With GGA-PBEsol, we obtain for a neutral vacant Sb site (4-fold site) in tetragonal InRh4Ca2Sb3 (P-4m2, no. 115) (30-atom supercell, elemental reference states) a defect formation energy of 2.63 eV.
With SevenNet-0 (machine-learned potential), we obtain for neutral Se on the Te site (site 1 of 2) in trigonal ordered WSe1.5Te0.5 (P3m1, no. 156) (36-atom supercell, elemental reference states) (remark: doubtful: it includes the strain energy of another functional's geometry) a defect formation energy of -0.94 eV.
With rMS-RPBEl, we obtain for a neutral Se vacancy (site 3 of 3) in PtNb2Se6 (C2/m) (27-atom cell, from the pure elements) (remark: doubtful: it includes the strain energy of another functional's geometry) a defect formation energy of 1.46 eV.
With DFT-LDA, we obtain for a neutral Cu vacancy in CaLaCuSSe2 (Cmcm) (36-atom cell, from the pure elements) (remark: doubtful: it includes the strain energy of another functional's geometry) a defect formation energy of 1.06 eV.
With HSE, we obtain for a neutral vacant Cu site (7-fold site) in trigonal Cu6CaSb4 (P3, no. 143) (33-atom supercell, elemental reference states) (remark: doubtful: it includes the strain energy of another functional's geometry) a defect formation energy of 0.04 eV.
Calculations on a neutral native Ge interstitial in monoclinic Ni7PdGe2Si6 (Pm, no. 6) (32-atom supercell, elemental reference states) with MACE-MPA-0 (machine-learned potential) yield a defect formation energy of 3.05 eV.
Calculations on a neutral Al vacancy in Ti2AgAl3 (R-3m) (24-atom cell, from the pure elements) with GGA-PBEsol yield a defect formation energy of 1.92 eV.
Calculations on a neutral vacant Ge site in hexagonal Co3Y2Ge (P6_3/mmc, no. 194) (36-atom supercell, elemental reference states) with HSE (remark: doubtful: it includes the strain energy of another functional's geometry) yield a defect formation energy of -9.39 eV.